We ran ωB97M-V/SMD//B3LYP-D4 with no outer waters on the [Bi(NO3)2(H2O)4]⁺ cation in water (distorted dodecahedral, singlet, ligand bound by 4 O; ligand, in any protonation state: nitrate) and found that its E_HOMO is -10.987 eV, its lowest unoccupied MO energy (orbital may be spatially diffuse) is 0.112 eV, its continuum solvation energy is -425.1 kJ/mol and its magnitude of the dipole moment with the center of mass as origin is 0.94 D.
When the aqueous [Zr(C6H5O)(OH)(H2O)6]²⁺ ion (dodecahedral, singlet, ligand bound by 1 phenolic O; ligand, in any protonation state: phenolate) is calculated with ωB97M-V/SMD//B3LYP-D4 with no outer waters, the E_HOMO is -8.618 eV, the lowest unoccupied MO energy (orbital may be spatially diffuse) is 0.400 eV, the continuum solvation energy is -890.0 kJ/mol and the magnitude of the dipole moment with the center of mass as origin is 16.26 D.